Computed values

bare NiAl(110), surface Al atom (bonded to 6 Ni and 4 Al, and to O of the adsorbate; 0.1 Å above the adsorbate-free surface's top heavy atom; one of 4 alike) beside reacted O2 (split into 2 × O (on Al and Ni)), coverage 1.08 per nm² / RPBE ΔSCF on r²SCAN+rVV10 geometries (remark: its lab check passed, but had no case like this; its calibration, in a metal, may not carry over; other products may be lower) / Al 2p3/2 binding energy (referenced to the Fermi level, calibrated to one measured line) 72.75 eV
bare α-Al2O3(0001), surface Al atom (bonded to 3 O, and to F of the adsorbate; 0.3 Å above the adsorbate-free surface's top heavy atom) beside intact adsorbed ClF3, coverage 0.73 per nm² / PBEsol ΔSCF on r²SCAN+rVV10 geometries (remark: its lab check passed, but had no case like this; its calibration, in a metal, may not carry over; at best metastable, as a reacted form is lower) / binding energy E_b of the aluminum 2p3/2 level with respect to the vacuum level of the surface without adsorbates (calibrated to one measured line) 78.59 eV
clean (10-10) surface of AlN, surface Al atom (bonded to 3 N, and to S of the adsorbate; level with the adsorbate-free surface's top heavy atom; Al-N 1.80 to 1.92 Å, Al-adsorbate S 2.54 Å) beside reacted EtSH (split into C2H5S (on Al) and H (on N)), θ = 1.08 nm⁻² / r²SCAN ΔSCF on r²SCAN+rVV10 geometries (remark: its lab check passed, but had no case like this; its calibration, in a metal, may not carry over; other products may be lower) / binding energy E_b of the aluminum 2p3/2 level with respect to the vacuum level of the surface without adsorbates (calibrated to one measured line) 77.98 eV
a-SiO2 (4.1 Si-CH3/nm²), Al atom (bonded to 3 C, and to O of the surface) of intact adsorbed AlEt3, θ = 0.69 nm⁻² / HSE06 ΔSCF on r²SCAN+rVV10 geometries (remark: its lab check passed, but had no case like this; one small patch, and a learned potential made the glass; its calibration, in a metal, may not carry over; at best metastable, as a reacted form is lower) / binding energy E_b of the aluminum 2p3/2 level with respect to the vacuum level of the surface without adsorbates (calibrated to one measured line) 76.92 eV
bare Al(111), surface Al atom (bonded to 6 Al, and to Cl and Zr of the adsorbate; 0.3 Å above the adsorbate-free surface's top heavy atom; one of 2 alike) beside intact adsorbed ZrCl4, coverage 0.91 per nm² / r²SCAN ΔSCF on r²SCAN+rVV10 geometries (remark: its lab check passed, but had no case like this) / Al 2p3/2 binding energy (referenced to the Fermi level, calibrated to one measured line) 73.13 eV / ΔBE(Al 2p3/2) vs. the substrate peak 0.48 eV / initial-state part of BE(Al 2p3/2) − BE(substrate Al 2p3/2) 0.46 eV / final-state contribution to the Al 2p3/2 core-level shift relative to the substrate peak 0.02 eV
clean (110) surface of RuAl, surface Al atom (bonded to 6 Ru and 3 Al, and to O of the adsorbate; level with the adsorbate-free surface's top heavy atom) beside intact adsorbed OH, θ = 1.00 nm⁻² / RPBE ΔSCF on r²SCAN+rVV10 geometries (remark: its lab check passed, but had no case like this; its calibration, in a metal, may not carry over) / Al 2p3/2 binding energy (referenced to the Fermi level, calibrated to one measured line) 72.38 eV